Crystal; Case; Functional; Result
gaseous PdOBr; name: bromooxopalladium; ωB97X-D3(BJ); "Pd–O interatomic distance 1.756 Å; Pd–Br interatomic distance 2.367 Å; Br–Pd–O angle 180 °"
gaseous Pd(dmae)2; dmae: 2-dimethylaminoethoxo; PBE0-D3(BJ); "central-atom-to-ligand Pd-O distance 1.988 Å; central-atom-to-ligand Pd-N distance 2.057 Å; partial charge on the central Pd from IAO population analysis 0.73 e; central-atom Pd charge from Bader charge analysis 0.80 e"